gas-phase ion-pair formation e⁻ + SiMe2(OSiMe3)2 → SiMe2(OSiMe3)⁺ + OSiMe3⁻ + e⁻, parent molecule: octamethyltrisiloxane by B2GP-PLYP-D3(BJ)//ωB97X-D3(BJ) (remark: not checked against measurements) → 0 K thermochemical threshold energy 8.86 eV
gaseous RuI(CO)3, name: tricarbonyliodoruthenium by ωB97M-V//ωB97X-D3(BJ) → iodine 5p content of the orbital vacated by vertical electron removal 75 %, ruthenium 4d content of the orbital vacated by vertical electron removal 16 %, carbon 2p content of the orbital vacated by vertical electron removal 5 %, root-mean-square radius of the orbital emptied on vertical ionisation 2.1 Å
NH$_2$/NH-terminated amorphous Si$_3$N$_4$ (4.3 NH$_2$/nm², 4.3 NH/nm²), reaction [C5H7O2]* + Hf(MeCp)2Me(OMe) → Me* + [C5H7O2]Hf(MeCp)2(OMe) (Hf(MeCp)2Me(OMe) = methoxo(methyl)bis(methylcyclopentadienyl)hafnium) at a full inhibitor layer of acetylacetone (enol) (bound by Hacac + NH2* → C5H7O2* + NH3; 3.4 per nm²), 1.16 nm² cell, gas at 10 Pa by transition-state theory on ωB97M-V//r2SCAN+rVV10 (remark: not checked against measurements; from a constrained structure, not a true saddle; its edge-sharing tetrahedra may be unusually reactive; one patch of a glass that a learned potential made; the slab has a lower form; with estimated vibrations) → Arrhenius parameter E$_a$ for the rate constant from the adsorbed state at 250 °C 5.95 eV, log10 of the rate constant from the adsorbed state in s⁻¹ at 250 °C -47.5, base-10 logarithm of the reactive sticking coefficient, 250 °C -58.5
wurtzite AlN [P63mc], As on Al's site, charge -2, As relaxed off the site by HSE06 (remark: from a small supercell, whose images affect the defect strongly) → smallest eigenvalue of the on-site force-constant matrix of As 13.9 eV/Å², on-site force constant of As along the intermediate principal axis 13.9 eV/Å², largest eigenvalue of the on-site force-constant matrix of As 15.1 eV/Å²
atomic H adsorbed on Si-terminated C54-TiSi2(111) precovered with 7.3 Cl per nm², 1.36 nm² cell by r2SCAN+rVV10//rev-vdW-DF2 (remark: the same calculation in rev-vdW-DF2 missed its lab check on clean surfaces; the surface itself rearranges; the layer has a lower arrangement that the search missed; may include a further rebuilding of the surface) → H$_2$(g)-referenced formation energy -0.43 eV, shift in adsorption energy vs. the clean surface (positive if weaker) -0.12 eV
the reaction Ru(CH2CHCH2)2* + O* → Ru(CH2CHCH2)(CH2CCH2)* + OH* on Ru(0001) by harmonic transition-state theory on optB88-vdW//rev-vdW-DF2 (remark: the same calculation in rev-vdW-DF2 missed its lab check on barriers; the barrier may be far too high, as the path may not begin at the reactant's lowest pose) → log10 of the forward rate constant in site⁻¹ s⁻¹ at 200 °C and unit coverages -5.5, log10 of the forward rate constant in site⁻¹ s⁻¹ at 300 °C and unit coverages -2.1, log10 of the forward rate constant in site⁻¹ s⁻¹ at 400 °C and unit coverages 0.2, log10(k$_{rev}$/s⁻¹) at 300 °C, per site at unit coverages 0.6
isolated neutral Be–Ta atom pair, lowest electronic state found, head-on collision, by centre-of-mass energy by scalar-relativistic LDA (remark: not checked against measurements; lacks spin-orbit coupling, which matters here) → minimum interatomic separation R$_{min}$ in a collision at 1 eV 1.638 Å, minimum interatomic separation R$_{min}$ in a collision at 3 eV 1.491 Å, minimum interatomic separation R$_{min}$ in a collision at 10 eV 1.258 Å, minimum interatomic separation R$_{min}$ in a collision at 30 eV 1.025 Å, minimum interatomic separation R$_{min}$ in a collision at 100 eV 0.786 Å
bare Ge(100) slab with buckled Ge–Ge dimers in p(2×2) periodicity, reaction GeCl4 → GeCl3* + Cl*, 1.28 nm² cell by r2SCAN+rVV10 (remark: not checked against measurements) → reaction energy to the adsorbed products, relative to the separated reactants -2.48 eV
clean TiN(100) surface, reaction Ru(dmbd)(CO)3 → Ru(dmbd)(CO)2* + CO* (Ru(dmbd)(CO)3 = tricarbonyl(2,3-dimethylbutadiene)ruthenium) at a full inhibitor layer of acetic acid (bound by AcOH → C2H3O2* + ½ H2; 5.6 per nm²), 1.78 nm² cell, gas at 10 Pa by transition-state theory on rev-vdW-DF2//r2SCAN+rVV10 (remark: not checked against measurements; from a constrained structure, not a true saddle; its electronic state is in doubt; with estimated vibrations) → Arrhenius parameter E$_a$ for the rate constant from the adsorbed state at 250 °C 3.47 eV, log10 of the rate constant from the adsorbed state in s⁻¹ at 250 °C -21.7
hydroxylated monoclinic ZrO$_2$ (-111) surface with a bridging OH density of 4.5 nm⁻², inhibitor layer of bis(dimethylamino)dimethylsilane (bound by SiMe2(NMe2)2 + H* → SiC4H12N* + C2H7N), 1.33 nm² cell by ωB97M-V//r2SCAN+rVV10 (remark: r2SCAN+rVV10 missed its lab check on layers' densities and losses) → maximum coverage before sites run out or added molecules gain over 0.5 eV less than the first 2.3 molecules per nm²
the gas-phase dissociative ionization e⁻ + pyridine → C5H4N (SMILES [c]1ccncc1) + H⁺ + 2 e⁻ by ωB97M-V//ωB97X-D3(BJ) → 0 K thermochemical threshold energy 18.25 eV
the gas-phase dissociation CHF2CF2 → CHF2CF + F, parent molecule: 1,1,2,2-tetrafluoroethyl radical by PBE0-D3(BJ)//ωB97X-D3(BJ) (remark: not checked against measurements) → D_0 5.01 eV
gas-phase dissociative ionization e⁻ + CuCl(py) → CuCl⁺ + pyridine + 2 e⁻, py: pyridine by ωB97M-V//ωB97X-D3(BJ) (remark: not checked against measurements) → 0 K thermochemical threshold energy 11.89 eV
aqueous conversion of [Ba(H3SiO4)(H2O)7]⁺ (dodecahedral, singlet, ligand bound by 1 OH, protonated at O ×2 and coordinated O) to [Ba(H3SiO4)(H2O)6]⁺ (pentagonal bipyramidal, singlet, ligand bound by 1 O, protonated at O ×3), balanced by liquid water; ligand, in any protonation state: silicate by LC-ωPBE-D3(BJ)/SMD//B3LYP-D4 with no outer waters (remark: not checked against measurements) → standard Gibbs energy change (ΔG°, 25 °C) 4.0 kJ/mol
a-InGaZnO$_4$, O atom (bonded to 1 In and 3 Zn; 3.00 Å from the defect) at interstitial H (charge -1; as H on metal; nearest metals Zn at 1.7 Å, Zn at 1.7 Å, Ga at 2.2 Å, In at 2.8 Å and In at 3.0 Å) by r²SCAN (remark: not checked against measurements; a learned potential made the glass; usually not the lowest form at this charge; without the cell's charged background, about 0.2 eV higher per unit of positive charge; with the core hole its sign may differ) → O 1s binding energy shift in the initial-state approximation, relative to the O mean in the pristine film 0.14 eV, O 1s BE shift (initial state only, same atom, defective minus pristine) -0.14 eV
amorphous SiOCN with 11% H (modelled as Si40O40N18C10H14), one CO molecule, at one cell's bottleneck, in a ring of 9 Si, 3 C, 3 N and 3 O atoms, centred 2.23 Å from the nearest atom of the undisturbed glass, closest contact O to H 2.38 Å, at the transition state by r2SCAN+rVV10 (remark: the glass is a bond-switching model; for the intact gas, which may also react with the glass; the barrier is only a lower bound for its path) → largest harmonic wavenumber of the guest species with the host immobilized 2170 cm⁻¹, rigid-host harmonic frequency ω of guest mode 2 (in descending order of frequency) 300 cm⁻¹, 3rd highest harmonic frequency from the guest-only partial Hessian 200 cm⁻¹, 4th highest harmonic frequency of the guest (host atoms fixed) 180 cm⁻¹, 5th highest harmonic frequency of the guest (host atoms fixed) 160 cm⁻¹